DFT results

tetragonal AlInP₂ (112) [zincblende (110)] on a cubic Ca₃PN (110) substrate
functional: r2SCAN+rVV10 with HSE06 band edges
valence-band edge of AlInP₂ above that of Ca₃PN: -1.17 eV
conduction-band edge of AlInP₂ above that of Ca₃PN: -0.60 eV

tetragonal IrO₂ (110)/rhombohedral BaGeF₆ (112̄0)
functional: r2SCAN+rVV10
minimum interfacial distance: 2.16 Å
interface dipole Δ: 0.83 eV

Se substituting for Ge or Si at the PtSi(110)/Si₀.₅Ge₀.₅(111) interface, incorporated dose: 1.25x10^14 at/cm2
functional: r²SCAN
remark: an idealized interface; this method failed its lab check
E(Ge site, bulk Si₀.₅Ge₀.₅) − E(main interface site): 1.74 eV
energy at the Ge site in the sixth atomic layer of Si₀.₅Ge₀.₅ relative to the main interface site: 1.58 eV
E_rel (replacing Si, Si₀.₅Ge₀.₅ atomic layer 3, ref. main interface site): 0.91 eV
energy difference ΔE for Ge-site substitution in the first Si₀.₅Ge₀.₅ atomic layer, measured from the main interface site: 0.26 eV
energy difference ΔE for Si-site substitution in the first PtSi atomic layer, measured from the main interface site: 0.00 eV
dopant energy on the Si lattice site in the second PtSi atomic layer from the interface, relative to the primary interface site: 0.03 eV

Fm-3m CoSi2(111) on P21/c MoO2(10-1)
functional: r2SCAN+rVV10
ideal work of separation (W_sep): 1.81 J/m²
minimum interfacial distance: 1.66 Å
work function of CoSi₂ minus that of MoO₂: 0.42 eV

Pd3Pb on AlN(0001)
functional: r²SCAN
energy per unit interface area: 1.99 J/m²

TiPt₃ on a BAs (001) substrate
functional: r²SCAN
energy per unit interface area: 1.27 J/m²

PtSn on an In₂AsP (110) substrate
functional: r2SCAN with HSE06 band edges
remark: this method failed its lab check
n-type SBH: 0.10 eV
p-type SBH: 0.65 eV

VIr on a H-terminated diamond (110) substrate
functional: r²SCAN
energy per unit interface area: 2.13 J/m²